{"formula": "thortveitite-type dicalcium diarsenate", "sg": "No. 12", "xc": "MACE-MPA-0+D3(BJ) (machine-learned potential)", "E_f [eV atom⁻¹]": -2.29}
{"formula": "GaSb3SeTe5", "sg": "No. 6", "xc": "rev-vdW-DF2", "average volume per atom [A^3/atom]": 31.7}
{"formula": "Co7Al", "sg": "Fm-3m", "case": "-0.75% uniaxial strain along [001]", "xc": "PET-OMat-S (machine-learned potential)", "elastic strain energy [meV per atom]": 0.155, "uniaxial stress σ (positive in tension) [GPa]": -0.660}
{"formula": "La2AuGe", "sg": "No. 38", "xc": "DFT (PBEsol)", "density of states within about 0.2 eV of the Fermi energy [states/eV per atom]": 0.848, "Fermi velocity averaged over the Fermi surface [10⁵ m/s]": 2.448, "Hill-averaged shear modulus GH [GPa]": 25.78, "Young's modulus E in the Hill approximation [GPa]": 68.62, "direction-averaged ωp [eV]": 2.703, "(ρλ)_avg over directions [10⁻¹⁶ Ω m²]": 20.20}